Simulation summary

[HSEsol] AlRu3Ta4 (110) surface (P4/mmm, tetragonal), 10.6 Å slab: work function = 4.62 eV
[BEEF-vdW] TiNb2WAl12 (Cmm2), neutral Nb-on-Al antisite (next to 8 Al, 3 Nb and 1 W), 48-atom cell, from the pure elements (remark: doubtful: it includes the strain energy of another functional's geometry): formation energy = 1.40 eV
[EV93] VCaAs2O8 (100) surface (C2/m, monoclinic), 4.0 Å slab: largest spin moment on one atom = 0.094 μB
[rev-vdW-DF2] AlIr3V2 (P4/mmm, tetragonal), In atom occupying an Al lattice site, 1 out of 4 (remark: doubtful: it includes the strain energy of another functional's geometry): substitution energy = 2.47 eV
[MACE-MPA-0 (machine-learned potential)] Zr3Hf2YN6 (P-1, triclinic), neutral Zr-on-Hf antisite defect, 36-atom supercell, elemental reference states: formation energy = 0.16 eV
[HSE06] Fe10Si (100) surface (C2/m, monoclinic), 5.0 Å slab: theoretical band gap = 0.00 eV
[r2SCAN] In4Co2Sc3 (P-6, hexagonal), Rh atom occupying a Co lattice site (6-fold site), 1 out of 6: substitution energy = -1.53 eV
[r2SCAN] In2Sc6O (Fm-3m, cubic), Cd atom occupying an In lattice site, 1 out of 8: substitution energy = 0.64 eV
[PBEsol] NiTiSi2 (P4/nmm, tetragonal): formation energy = -0.68 eV/atom
[PBEsol] GeC2N4 (Pn-3m) (remark: doubtful: two programs disagree under PBEsol): formation energy = 0.20 eV/atom
[PBEsol] PtPdLa2Mg4 (Amm2, orthorhombic): volume = 22.9 Å³/atom
[PBEsol] Rb2RuI6 (Fm-3m), (111) surface, 12.7 Å film: surface energy = 0.08 J/m2
[HSE06] GaCu4Ge (C2/m, monoclinic), neutral Ga vacancy, 24-atom supercell, elemental reference states (remark: doubtful: it includes the strain energy of another functional's geometry): formation energy = 1.50 eV
[r2SCAN] Fe3Ge2 (10-11) surface (R-3m, rhombohedral), 4.2 Å slab: density of states within about 0.2 eV of the Fermi level = 0.507 states/eV per atom, spin polarisation near the Fermi level = -19.69 %, largest spin moment on one atom = 2.959 μB
[N12] Ni2Pd9Mn (P4/mmm, tetragonal): density of states within about 0.4 eV of the Fermi level = 1.409 states/eV per atom, spin polarisation near the Fermi level = -26.43 %, largest spin moment on one atom = 3.803 μB
[HSE06] Al4Co2Mn (R-3m, rhombohedral): density of states within about 0.4 eV of the Fermi level = 0.279 states/eV per atom, largest spin moment on one atom = 3.796 μB